Calculated properties

Task: estimate the DFT-PBEsol result for the Hf$_{\mathrm{i}}$ defect in monoclinic zirconia (in the lowest form on its migration path) (remark: a rival form or path lies close; not checked against measurements).
Answer: lowest principal value of the elastic dipole (positive if it expands the crystal) (charge +4, Fermi level at the valence band top) 10.6 eV, middle principal value of the elastic dipole (positive if it expands the crystal) (charge +4, Fermi level at the valence band top) 22.4 eV and highest principal value of the elastic dipole (positive if it expands the crystal) (charge +4, Fermi level at the valence band top) 31.1 eV

Task: estimate the B3LYP-D4/C-PCM result for the first transition state in the aqueous cleavage of the Si-Si bond of Si(OH)3-SiH3 (a cluster model of silicon) by water (helped by F⁻) (3 further explicit waters, etchant at 1 mol/L, associative path; at this point: Si-O forms).
Answer: Si-Si distance (bond to the leaving group) 2.339 Å, magnitude of the imaginary frequency 87 cm-1, Si-O distance (forming bond) 2.271 Å and angle between the forming bond and the bond to the leaving group 82 degrees

Q: What does DFT-HSE06 give for F on As's site in In3AlAs4 (space group P-43m) (an ordered alloy) (remark: spin-orbit coupling matters here, and is left out)?
A: The transition level above valence band (+2/0) is 0.52 eV and the transition level below conduction band (+2/0) is 0.52 eV.

Q: What does DD-PBE0 on HSE06 geometries give for the Cu$_{\mathrm{Si}}$ defect in alpha-quartz silica (space group P3$_2$21) (charge 0, spin 3/2, about C2 symmetry, nucleus: Si with 4 O at 1.61 to 1.63 Å, 3.11 Å from the atom with the most spin, mean of 2 alike, the higher in isotropic coupling's size of 2 such) (remark: the isotropic part lacks core polarization)?
A: The isotropic ²⁹Si hyperfine coupling a is 4.32 MHz and the axial ²⁹Si hyperfine coupling b (A∥ = a + 2b) is -0.89 MHz.